Computed values

r²SCAN+SOC predicts that the (101) Th2Al surface (I4/mcm) (t_film = 6.7 Å) (remark: doubtful: it includes the strain energy of another functional's geometry) has a surface energy γ of 1.3 J/m^2.
PBEsol gives a neutral Fe-site vacancy in TaFe2 (Fd-3m) (24 atoms per supercell) (remark: doubtful) a total magnetization of the cell of 17.03 μB.